First-principles data

Within HISS, MnGe4S5 (#79) (at the lattice parameters of MnGe4Se5) is found to have a computed band gap of 1.91 eV.